ordered Mg$_{0.5}$Hg$_{0.5}$Te (space group I$\bar{4}$2d) / LDA (remark: doubtful: it includes the strain energy of another functional's geometry) / formation energy per atom: -0.46 eV atom⁻¹
ordered Cd$_{0.6}$Hg$_{0.4}$Te (space group Cm), phosphorus at the tellurium position (site 2 of 5), sublattice concentration 1/15 / HSE06 (remark: doubtful: it includes the strain energy of another functional's geometry) / substitution energy: 1.86 eV
HfZr$_5$N$_3$ (space group Cmmm) / r²SCAN / lattice parameter a: 7.662 angstrom / cell length b: 22.85 angstrom / unit-cell edge length c: 3.292 angstrom
In$_6$AlP$_5$Sb$_2$ (space group P1), arsenic at the antimony position (site 1 of 2), sublattice concentration 1/4 / PBEsol / substitution energy: -0.43 eV